Computed values

BaCuSn₂ (space group Cmcm, orthorhombic), r2SCAN structure, axes c < a < b | r²SCAN + spin-orbit coupling + Boltzmann transport with a constant mean free path (remark: not checked against measurements) | transverse orbital magnetoresistance Δρ/ρ (averaged over three axes, with field times mean free path at 100 T nm): 3.2 % | transverse orbital magnetoresistance Δρ/ρ (averaged over three axes, with field times mean free path at 1000 T nm): 82 % | longitudinal orbital magnetoresistance Δρ/ρ (averaged over three axes, with field times mean free path at 100 T nm): 1.3 % | longitudinal orbital magnetoresistance Δρ/ρ (averaged over three axes, with field times mean free path at 1000 T nm): 17 %
hexagonal Pd₂Ge (space group P6̄2m, hexagonal), r2SCAN structure | r²SCAN + spin-orbit coupling + Boltzmann transport with a constant mean free path (remark: not checked against measurements) | transverse orbital magnetoresistance Δρ/ρ (averaged over three axes, with field times mean free path at 100 T nm): 2.3 % | transverse orbital magnetoresistance Δρ/ρ (averaged over three axes, with field times mean free path at 1000 T nm): 54 % | longitudinal orbital magnetoresistance Δρ/ρ (averaged over three axes, with field times mean free path at 100 T nm): 0.70 % | longitudinal orbital magnetoresistance Δρ/ρ (averaged over three axes, with field times mean free path at 1000 T nm): 13 %
InNbS₂ (space group P6̄m2, hexagonal), r2SCAN structure | PBEsol + Boltzmann transport with a constant mean free path (remark: not checked against measurements) | transverse orbital magnetoresistance Δρ/ρ (averaged over three axes, with field times mean free path at 100 T nm): 1.3 % | transverse orbital magnetoresistance Δρ/ρ (averaged over three axes, with field times mean free path at 1000 T nm): 42 % | longitudinal orbital magnetoresistance Δρ/ρ (averaged over three axes, with field times mean free path at 100 T nm): 0.39 % | longitudinal orbital magnetoresistance Δρ/ρ (averaged over three axes, with field times mean free path at 1000 T nm): 7.9 %
Na2Li5Sn4 (space group R-3m), r2SCAN structure | r²SCAN + spin-orbit coupling + Boltzmann transport with a constant mean free path (remark: not checked against measurements) | transverse orbital magnetoresistance Δρ/ρ (averaged over three axes, with field times mean free path at 100 T nm): 2.7 % | transverse orbital magnetoresistance Δρ/ρ (averaged over three axes, with field times mean free path at 1000 T nm): 120 % | longitudinal orbital magnetoresistance Δρ/ρ (averaged over three axes, with field times mean free path at 100 T nm): 0.88 % | longitudinal orbital magnetoresistance Δρ/ρ (averaged over three axes, with field times mean free path at 1000 T nm): 32 %